Computed values

Task: estimate the one-shot HSE06 on r2SCAN+rVV10 orbitals and geometries result for a Pca2_1 Hf0.5Zr0.5O2 (110) slab in vacuum (8 cation layers) (polar c axis, layer-by-layer Hf/Zr ordering, 1 adsorbed H2O per face per 37 Å² surface unit cell) (remark: the same calculation in r2SCAN+rVV10 missed its lab check).
Answer: surface energy (mean of both faces, relative to the crystal and free H2O at 0 K) 0.70 J m-2 and mean H2O uptake energy per molecule, relative to the adsorbate-free film (negative if downhill) -2.042 eV

Q: What does r2SCAN on r2SCAN+rVV10 geometries give for intact adsorbed octafluorocyclobutane on Al2O3(0001) (α phase, clean surface) (surface coverage 0.73 nm⁻²)?
A: The change in the vacuum energy level from the adsorbate-free to the adsorbate-covered surface is -0.41 eV.

Task: estimate the HSE06 result for B on Si's site next to interstitial H in α-quartz SiO2 (P3221) (charge -1, spin 1/2, about C1 symmetry, nucleus: H with 6 O at 2.21 to 2.49 Å and 2 Si at 2.37 to 2.47 Å, part of the defect and with the most spin) (remark: this charge is never the stable one).
Answer: weakest principal component of the ¹H hyperfine interaction 1422 MHz, ¹H principal hyperfine coupling constant (intermediate in magnitude) 1424 MHz and largest-magnitude principal value of the ¹H hyperfine tensor 1433 MHz

Task: estimate the PBEsol at r2SCAN's lattice result for a H–N defect pair (H_i–N_i) in 4H-SiC (4H polytype, charge +1, Cs symmetry, local vibrational mode: the 3rd highest of 5, mainly a stretch of C-N).
Answer: harm. freq. 1365 1/cm

Task: estimate the ωB97M-V//r2SCAN+rVV10 result for the reaction Hf-N-H* + SiH2I2 → Hf-N-SiH2I* + HI (next cycle's ligand exchange; following N-H* + HfCl4 → N-HfCl3* + HCl and then N-HfCl3* + NH3 → N-HfCl2(NH2)* + HCl and then N-HfCl2(NH2)* + NH3 → N-HfCl(NH2)2* + HCl and then N-HfCl(NH2)2* + NH3 → N-Hf(NH2)3* + HCl; the grafted Hf is bonded to one N and two NH2 of the surface) on β-Si3N4(0001) surface with 6.0 NH2/nm² and 6.0 NH/nm² (in-plane supercell area 1.50 nm²) (remark: not checked against measurements).
Answer: binding energy before reaction (negative if bound) -2.01 eV, reaction energy from separated reactants to separated products -0.50 eV, reaction energy excluding product desorption (separated reactants to adsorbed products) -2.45 eV and desorption energy of the gaseous product 1.95 eV

Task: estimate the HSE06 result for vasilite (Pd16S7) (relaxed using the r2SCAN functional).
Answer: ⟨v_F⟩ 2.28 ×10⁵ m/s

Q: What does PBEsol ΔSCF on r2SCAN geometries give for Si on Hf's site next to a vacancy of O in monoclinic HfO2 (P21/c) (charge 0, on the O site with 3 Hf at 2.04 to 2.14 Å, atom: O with 1 Si at 1.70 Å and 2 Hf at 2.11 to 2.20 Å, 1.7 Å from the defect) (remark: such values missed their lab check)?
A: The ΔE_B(O 1s) relative to the same site in the perfect lattice is 0.48 eV and the O 1s core-level binding energy shift relative to the average over O sites in the perfect crystal is 0.25 eV.

Q: What does optB88-vdW//rev-vdW-DF2 give for *Al(CH3)2ClF → *Al(CH3)2Cl + *F on Al3Ti(110) (Al-terminated) (remark: this method puts whole depositions too far uphill; an adsorbate has partly split)?
A: The ΔE of reaction with adsorbates at infinite separation is 0.70 eV.

Task: estimate the LAK + Landauer transport result for O at the Σ11 (113)[1-10] symmetric tilt grain boundary in fcc Cu (solute in interstitial positions, 1.18 per nm² of boundary area) (remark: the same calculation in r2SCAN missed its lab check on pure metals' clean boundaries; may not be converged).
Answer: excess specific resistance relative to the clean boundary 0.108 fΩ m², ASR (area-specific resistance) 0.175 fΩ m², average electron reflection coefficient 16.6 % and Landauer conductance per unit area 0.9441 ×10¹⁵ S/m²

Q: What does harmonic transition-state theory on r2SCAN+rVV10//rev-vdW-DF2 give for the reaction MoO2(CH3)I* → MoO2I* + CH3* on Mo(110) (remark: the same calculation in rev-vdW-DF2 missed its lab check on barriers; a bond is so stretched that an adsorbate may be little more than its pieces; the barrier may be too low, as DFT didn't follow the whole path)?
A: The base-10 logarithm of the per-site reverse rate constant in s⁻¹ at 300 °C and unit coverages is 4.8.

Task: estimate the r2SCAN ΔSCF result for an O atom (neighbours Ga at 1.95 Å (which has 5 O), Zn at 1.99 Å (4 O), In at 2.13 Å (6 O); 3.48 Å from the defect) at an O vacancy (charge 0; the missing O was bonded to 1 In and 2 Ga; nearest metals In at 1.4 Å, Ga at 2.0 Å, Ga at 2.5 Å, Zn at 3.5 Å and Ga at 3.5 Å) in a-InGaZnO (In:Ga:Zn = 2:3:1) (remark: not checked against measurements; a learned potential made the glass).
Answer: O 1s chemical shift in binding energy, referenced to the average of all O sites in the defect-free film -0.15 eV

Q: What does LAK + Boltzmann transport with a constant mean free path give for Pb3InZr5 (P63/mcm) (relaxed using the r2SCAN functional) (remark: not checked against measurements)?
A: The transverse ordinary magnetoresistance Δρ/ρ_0 (three-axis mean, B × mean free path = 100 T·nm) is 4.0 %, the transverse ordinary magnetoresistance Δρ/ρ_0 (three-axis mean, B × mean free path = 1000 T·nm) is 69 %, the orbital contribution to the longitudinal magnetoresistance at Bλ = 100 T nm, averaged over x, y and z is 1.7 % and the orbital contribution to the longitudinal magnetoresistance at Bλ = 1000 T nm, averaged over x, y and z is 22 %.

Task: estimate the r2SCAN result for O vacancy near the amorphous SiO2/amorphous InGaZnO4 interface (model 2) (depth in a-SiO2 = 1.8 Å, relative to interface 2) (remark: one site in one model; one charge is only metastable; the same calculation in HSE06 missed its lab check).
Answer: ε(+2/+1) − E_VBM, a-InGaZnO4 2.45 eV and ε(+2/0) − E_VBM, a-InGaZnO4 1.96 eV

Q: What does transition-state theory on optB88-vdW//r2SCAN+rVV10 give for the reaction Ru(dmpd)2 → C14H21Ru* + H* (by C-H scission; Ru(dmpd)2 = bis(2,4-dimethylpentadienyl)ruthenium) on bare Ru(0001) (1.01 nm² cell, gas at 10 Pa) (remark: r2SCAN+rVV10 missed its lab check on sticking probabilities; crowded by its periodic images; the adsorbed molecule has a nearly broken bond)?
A: The log10 of the forward rate constant from the adsorbed state (s⁻¹) at 250 °C is 12.8.

Task: estimate the r2SCAN+rVV10 result for monoclinic (P21/c) HfO2 with Sc on 6.25% of the cation sites and compensating vacancies on 1.56% of the O sites (clamped to the polar phase's (111) plane at -3% biaxial strain, in its own lowest orientation, one quasi-random Hf30Sc2O63 cell) (remark: the monoclinic phase is strongly distorted).
Answer: average Born effective charge of Sc 3.86 e, average Born effective charge of Hf 5.13 e and average Born effective charge of O -2.56 e

Task: estimate the r2SCAN + defect scattering theory result for a Sc vacancy (V_Sc) in ScSi (Cmcm) (remark: not checked against measurements).
Answer: orientationally averaged specific residual resistivity (dilute limit) 41.8 μΩ cm per at.%, a-axis residual resistivity per atomic percent in the dilute limit 65.6 μΩ cm per at.%, dilute-limit defect resistivity per at.% for current along b 49.1 μΩ cm per at.% and dilute-limit defect resistivity per at.% for current along c 10.7 μΩ cm per at.%

Q: What does scalar-relativistic PBE0 give for a pair of neutral Ti and In atoms in vacuum (lowest-energy state found, with respect to the isolated atoms) (remark: not checked against measurements)?
A: The interaction energy at a separation of 0.25 Å is 11015.2 eV, the interaction energy at a separation of 0.3 Å is 7161.4 eV, the interaction energy at a separation of 0.35 Å is 4821.2 eV, the interaction energy at a separation of 0.4 Å is 3376.0 eV, the interaction energy at a separation of 0.45 Å is 2440.3 eV and the interaction energy at a separation of 0.5 Å is 1815.1 eV.

Q: What does B3LYP-D4/C-PCM give for the aqueous cleavage of the Si-B bond of SiH2(OH)-BH3⁻ (a cluster model of boron-doped silicon) by OH⁻ (with 3 extra water molecules treated explicitly, 1 mol L⁻¹ etchant, direct pathway involving no adduct) (remark: this method missed its lab check; continuum solvation is poor at so high a charge)?
A: The G(top) − G(bottom) at 25 °C for the two points that set the ωB97M-V barrier is 145.8 kJ mol⁻¹.

Q: What does B2GP-PLYP-D3(BJ)//ωB97X-D3(BJ) give for the gas-phase dissociative electron attachment e⁻ + GaCl3(SMe2) → GaCl2(SMe2)⁻ + Cl (remark: not checked against measurements)?
A: The 0 K thermochemical threshold energy is 1.96 eV.

Q: What does r2SCAN+rVV10 give for the reaction O-H* + In(acac)3 → O-In(acac)2* + Hacac (first ligand exchange) on hydroxylated bixbyite In2O3(111), with 3.4 bridging OH per nm² (1.78 nm² cell) (remark: this method missed its lab check on barriers; crowded by its periodic images)?
A: The E_a (relative to the adsorbed state) is 0.62 eV, the ΔE‡ measured from the infinitely separated reactants is -1.41 eV and the ΔE‡_rev (adsorbed products) is 0.25 eV.

Q: What does PBE0-D3(BJ)//ωB97X-D3(BJ) give for the gas-phase dissociation HfCl3(StBu) → HfCl3 + StBu (remark: not checked against measurements)?
A: The dissociation energy at 0 K is 3.93 eV.

Q: What does r2SCAN give for an O atom (bonded to 1 In, 2 Ga and 1 Zn at 1.86 to 2.57 Å) in a-InGaZnO (In:Ga:Zn = 2:2:1) (defect-free, melt-quenched sample 8) (remark: such values missed their lab check; a learned potential made the glass)?
A: The C_Q(¹⁷O) is 3.96 MHz and the η_Q is 0.44.

Task: estimate the r2SCAN result for Al-site K (K_Al) in AlN.
Answer: closest potassium–nitrogen distance, charge state -1 2.27 angstrom, off-center distance of the K dopant, charge state -1 0.20 angstrom, closest potassium–nitrogen distance, charge state -2 2.36 angstrom and off-center distance of the K dopant, charge state -2 0.14 angstrom

Q: What does HSE06 on r2SCAN+rVV10 geometries give for perovskite CaTiO3 with 1 La for Ca and 1 Al for Ti in 8 formula units (one quasi-random cell, stress-free, space group P1) (remark: not checked against measurements)?
A: The calculated E_gap is 3.83 eV.